Computed values

r²SCAN run on Ga5BSb6 (Pmm2) finished: mass density = 5.621 g/cm³, mean nearest-neighbour distance = 2.530 Å, lattice parameter a = 4.225 Å, lattice constant b = 12.73 Å, c-axis length = 5.985 Å, average distance from the Sb site to its first coordination shell = 2.577 Å
GGA-PBEsol run on SrCeHg₂ (P4/mmm, no. 123) finished: mass density = 9.339 g/cm³, mean nearest-neighbour distance = 3.313 Å, avg. distance from Ce to its 8 NNs = 3.313 Å, avg. distance from Sr to its 8 NNs = 3.313 Å
GGA-PBEsol run on CdIn₂GeSb₄ (I4̄2m, no. 121) finished: mass density = 5.707 g/cm³, mean nearest-neighbour distance = 2.717 Å, lattice parameter a = 6.439 Å, c-axis length = 12.66 Å, avg. distance from Sb to its 4 NNs = 2.774 Å
r²SCAN run on TaTiSi₄ (C2/m, no. 12) finished: mass density = 6.594 g/cm³, mean nearest-neighbour distance = 2.652 Å, lattice parameter a = 8.792 Å, lattice constant b = 3.244 Å, c-axis length = 6.479 Å, conventional unit-cell parameter β = 111.6 deg
r²SCAN run on L12-ordered Au₃Cu, biaxially strained by -2% in the (110) plane finished: mass density = 17.01 g/cm³, mean nearest-neighbour distance = 2.779 Å, shortest Au–neighbor distance in the first coordination shell = 2.779 Å, first-shell Au bond distance (max.) = 2.924 Å, (110) out-of-plane strain = 3.081 %
r²SCAN run on WTi₄C₅ (I4/m, no. 87) finished: mass density = 7.153 g/cm³, mean nearest-neighbour distance = 2.149 Å, lattice parameter a = 6.844 Å, c-axis length = 4.316 Å, avg. NN distance at the W site (6 neighbors) = 2.162 Å
r²SCAN run on stannite Ag₂ZnGeSe₄ finished: mass density = 5.596 g/cm³, mean nearest-neighbour distance = 2.465 Å, lattice parameter a = 5.628 Å, c-axis length = 12.55 Å, avg. NN distance at the Ag site (4 neighbors) = 2.635 Å
r²SCAN run on Y₄SiGe₃O₁₄ (Pm, no. 6) finished: mass density = 4.627 g/cm³, mean nearest-neighbour distance = 1.797 Å, lattice parameter a = 5.207 Å, lattice constant b = 8.098 Å, c-axis length = 7.478 Å, conventional unit-cell parameter β = 110.0 deg
r²SCAN run on InGaMo₂O₈ (P3̄m1, no. 164) finished: mass density = 4.189 g/cm³, mean nearest-neighbour distance = 1.868 Å, lattice parameter a = 5.657 Å, c-axis length = 7.214 Å, avg. NN distance at the Ga site (6 neighbors) = 1.954 Å
r²SCAN run on Hf₂Ti₂As (P3̄m1, no. 164) finished: mass density = 8.844 g/cm³, mean nearest-neighbour distance = 2.741 Å, lattice parameter a = 3.343 Å, c-axis length = 10.24 Å, avg. NN distance at the As site (6 neighbors) = 2.661 Å
r²SCAN run on K₂NbRuO₆ (P4/mmm, no. 123) finished: mass density = 4.979 g/cm³, mean nearest-neighbour distance = 2.126 Å, lattice parameter a = 5.568 Å, c-axis length = 3.960 Å, average distance from the Nb site to its first coordination shell = 1.980 Å
r²SCAN run on Cd₄S₂TeSe (I4̄m2, no. 119) finished: mass density = 6.508 g/cm³, mean nearest-neighbour distance = 2.726 Å, lattice parameter a = 5.702 Å, c-axis length = 11.30 Å, avg. distance from Se to its 6 NNs = 2.880 Å, avg. distance from Te to its 6 NNs = 2.906 Å
HSE run on Mg₂MoO₅ (Cmcm, no. 63) finished: mass density = 3.949 g/cm³, mean nearest-neighbour distance = 1.915 Å, lattice parameter a = 3.800 Å, lattice constant b = 10.02 Å, c-axis length = 9.915 Å, avg. distance from Mo to its 6 NNs = 1.906 Å
GGA-PBEsol run on H4CrO2Br2 (C2/m) finished: mass density = 2.921 g/cm³, mean nearest-neighbour distance = 1.381 Å, lattice parameter a = 9.217 Å, lattice constant b = 8.421 Å, c-axis length = 3.984 Å, conventional unit-cell parameter β = 114.3 deg
GGA-PBEsol run on HfCu₂Zn (Fm3̄m, no. 225) finished: mass density = 10.93 g/cm³, mean nearest-neighbour distance = 2.635 Å, lattice parameter a = 6.086 Å, avg. NN distance at the Hf site (8 neighbors) = 2.635 Å
HSE run on Y₂AlGaO₆ (P2₁/c, no. 14) finished: mass density = 5.837 g/cm³, mean nearest-neighbour distance = 1.983 Å, lattice parameter a = 5.207 Å, lattice constant b = 5.436 Å, c-axis length = 9.086 Å, conventional unit-cell parameter β = 124.9 deg
r²SCAN run on Si₂N₂O (Cc, no. 9) finished: mass density = 2.964 g/cm³, mean nearest-neighbour distance = 1.675 Å, lattice parameter a = 9.316 Å, lattice constant b = 5.136 Å, c-axis length = 5.547 Å, conventional unit-cell parameter β = 122.2 deg; vs experiment: Si2N2O (orthorhombic, Cmc21): density = 2.81 g/cm³ (theoretical (full) density)
HSE run on PbYAgS₂Se (Cmcm, no. 63) finished: mass density = 6.266 g/cm³, mean nearest-neighbour distance = 2.646 Å, lattice parameter a = 4.025 Å, lattice constant b = 13.40 Å, c-axis length = 10.75 Å, avg. NN distance at the Pb site (10 neighbors) = 3.306 Å
r²SCAN run on Ta2V2W3 (R-3m) finished: mass density = 15.38 g/cm³, mean nearest-neighbour distance = 2.680 Å, lattice parameter a = 4.464 Å, c-axis length = 19.05 Å, avg. NN distance at the Ta site (14 neighbors) = 2.915 Å
r²SCAN run on MgSnTe₂ (R3̄m, no. 166) finished: mass density = 5.607 g/cm³, mean nearest-neighbour distance = 3.061 Å, lattice parameter a = 4.363 Å, c-axis length = 42.92 Å, avg. NN distance at the Mg site (6 neighbors) = 3.017 Å
HSE run on CaFe₂HfO₆ (R3, no. 146) (remark: not the ground state) finished: mass density = 6.103 g/cm³, mean nearest-neighbour distance = 1.991 Å, lattice parameter a = 5.336 Å, c-axis length = 14.11 Å, avg. distance from Fe to its 6 NNs = 2.061 Å
r²SCAN run on TiRuNiAl (F-43m) finished: mass density = 7.366 g/cm³, mean nearest-neighbour distance = 2.580 Å, lattice parameter a = 5.959 Å, avg. NN distance at the Ru site (8 neighbors) = 2.580 Å
r²SCAN run on Zn₃Hg₃SeTe₅ (Pmm2, no. 25) finished: mass density = 6.798 g/cm³, mean nearest-neighbour distance = 2.681 Å, lattice parameter a = 4.417 Å, lattice constant b = 4.432 Å, c-axis length = 18.90 Å, avg. NN distance at the Zn site (4 neighbors) = 2.638 Å
r²SCAN run on IrRuGe₄ (P4/mmm, no. 123) finished: mass density = 9.444 g/cm³, mean nearest-neighbour distance = 2.549 Å, lattice parameter a = 4.139 Å, c-axis length = 5.992 Å, avg. NN distance at the Ru site (8 neighbors) = 2.546 Å
r²SCAN run on Li2MgSnS4 (P2/m) finished: mass density = 3.279 g/cm³, mean nearest-neighbour distance = 2.571 Å, lattice parameter a = 6.374 Å, lattice constant b = 3.700 Å, c-axis length = 6.468 Å, conventional unit-cell parameter β = 108.8 deg
r²SCAN run on Pb₃HgS₂Te₂ (P3m1, no. 156) finished: mass density = 6.387 g/cm³, mean nearest-neighbour distance = 2.825 Å, lattice parameter a = 4.909 Å, c-axis length = 14.22 Å, avg. NN distance at the Pb site (4 neighbors) = 2.954 Å
r²SCAN run on Ba₃Au₂Hg₂As₄ (P3̄m1, no. 164) finished: mass density = 8.204 g/cm³, mean nearest-neighbour distance = 2.874 Å, lattice parameter a = 4.577 Å, c-axis length = 16.81 Å, avg. NN distance at the Hg site (4 neighbors) = 2.778 Å
r²SCAN run on wolframite-type ScNbO₄ finished: mass density = 4.781 g/cm³, mean nearest-neighbour distance = 1.944 Å, lattice parameter a = 4.828 Å, lattice constant b = 5.695 Å, c-axis length = 5.101 Å, conventional unit-cell parameter β = 91.13 deg
r²SCAN run on Nb₂Mo₅W (I4/mmm, no. 139) finished: mass density = 10.90 g/cm³, mean nearest-neighbour distance = 2.759 Å, lattice parameter a = 6.374 Å, c-axis length = 6.370 Å, avg. distance from W to its 8 NNs = 2.759 Å, avg. distance from Mo to its 8 NNs = 2.759 Å
r²SCAN run on MgZrO₃ (R3̄c, no. 167) finished: mass density = 4.507 g/cm³, mean nearest-neighbour distance = 1.981 Å, lattice parameter a = 5.404 Å, c-axis length = 14.30 Å, avg. NN distance at the Mg site (3 neighbors) = 1.951 Å
r²SCAN run on Zn₄Se₂STe (I4̄2m, no. 121) finished: mass density = 5.176 g/cm³, mean nearest-neighbour distance = 2.413 Å, lattice parameter a = 5.711 Å, c-axis length = 11.39 Å, avg. distance from Se to its 4 NNs = 2.468 Å, avg. distance from S to its 4 NNs = 2.351 Å
GGA-PBEsol run on Zr3PdAl3Si2 (P-62m) finished: mass density = 5.722 g/cm³, mean nearest-neighbour distance = 2.630 Å, lattice parameter a = 6.681 Å, c-axis length = 3.883 Å, avg. NN distance at the Pd site (9 neighbors) = 2.639 Å